Computed values

pristine Ru(0001) against a methylated amorphous SiO₂ model of SiOCH bearing 2.8 Si-CH₃ and 1.4 OH groups per nm², initial uptake of (2,4-dimethylpentadienyl)(ethylcyclopentadienyl)ruthenium after the inhibitor bis(dimethylamino)dimethylsilane (100 Pa; a full layer wherever it stays), precursor pressure of 10 Pa / transition-state theory on r²SCAN+rVV10 (no better than guessing on published processes) (remark: this method missed its lab check on sticking probabilities; first steps on ideal surfaces, not a film's selectivity; one patch of a glass that a learned potential made; the slab may have a lower form; this approach missed its lab check on selectivity; uptake on Ru(0001) may be too high; uptake on SiOCH is rough) / log10 of the uptake rate on Ru(0001) over that on SiOCH (150 °C): 14.6 / log10 of the uptake rate on Ru(0001) over that on SiOCH (250 °C): 10.8 / log10 of the uptake rate on Ru(0001) over that on SiOCH (350 °C): 8.8